{"formula": "F6 Hf1 Mn1", "sg": "R-3", "case": "T = 300 K", "xc": "r²SCAN+U", "percentage ratio of third-order to harmonic forces under classical thermal sampling": 21, "four-phonon percentage of the total scattering rate of heat-carrying phonons": 35, "tunnelling contribution as a percentage of thermal conductivity": 24}